Calculated properties

crystal, space group, functional, root-mean-square displacement of Ni along one axis at 0 K [angstrom], root-mean-square displacement of Fe along one axis at 0 K [angstrom], root-mean-square displacement of Pd along one axis at 0 K [angstrom], root-mean-square displacement of O along one axis at 0 K [angstrom]
Ni2FePdO6, R3, r²SCAN+U, 0.037, 0.039, 0.029, 0.053